{"compound": "BaAgAlSn2", "space_group": "I-4m2", "method": "r2SCAN", "⟨V_Bader⟩(Ba) [Å^3]": 28.4, "⟨V_Bader⟩(Ag) [Å^3]": 24.4, "⟨V_Bader⟩(Al) [Å^3]": 17.2, "⟨V_Bader⟩(Sn) [Å^3]": 32.8}
{"compound": "C10H10AuCl5N2", "space_group": "Ibam", "method": "r2SCAN+rVV10", "⟨V_Bader⟩(N) [Å^3]": 13.9, "⟨V_Bader⟩(H) [Å^3]": 4.8, "⟨V_Bader⟩(Au) [Å^3]": 20.7, "⟨V_Bader⟩(C) [Å^3]": 10.4, "⟨V_Bader⟩(Cl) [Å^3]": 31.2}
{"compound": "La8Si5As", "space_group": "I-4", "method": "r2SCAN", "⟨V_Bader⟩(La) [Å^3]": 24.6, "⟨V_Bader⟩(Si) [Å^3]": 34.8, "⟨V_Bader⟩(As) [Å^3]": 34.3}
{"compound": "Ga2Rh4NiFe", "space_group": "P4/mmm", "method": "r2SCAN", "⟨V_Bader⟩(Fe) [Å^3]": 9.8, "⟨V_Bader⟩(Ni) [Å^3]": 10.5, "⟨V_Bader⟩(Rh) [Å^3]": 15.9, "⟨V_Bader⟩(Ga) [Å^3]": 10.8}
{"compound": "PtPdHf2", "space_group": "Pmn2_1", "method": "r2SCAN", "⟨V_Bader⟩(Hf) [Å^3]": 13.8, "⟨V_Bader⟩(Pd) [Å^3]": 21.6, "⟨V_Bader⟩(Pt) [Å^3]": 25.1}
{"compound": "Na2NpI6", "space_group": "R-3", "method": "r2SCAN+rVV10", "⟨V_Bader⟩(Na) [Å^3]": 10.0, "⟨V_Bader⟩(Np) [Å^3]": 21.2, "⟨V_Bader⟩(I) [Å^3]": 51.8}
{"compound": "Na2ZnO2", "space_group": "P21/c", "method": "r2SCAN", "⟨V_Bader⟩(Na) [Å^3]": 8.8, "⟨V_Bader⟩(Zn) [Å^3]": 11.4, "⟨V_Bader⟩(O) [Å^3]": 17.8}
{"compound": "Hf2CrNaF11", "space_group": "P-1", "method": "r2SCAN+U", "⟨V_Bader⟩(Na) [Å^3]": 8.5, "⟨V_Bader⟩(Cr) [Å^3]": 10.6, "⟨V_Bader⟩(Hf) [Å^3]": 9.4, "⟨V_Bader⟩(F) [Å^3]": 15.8}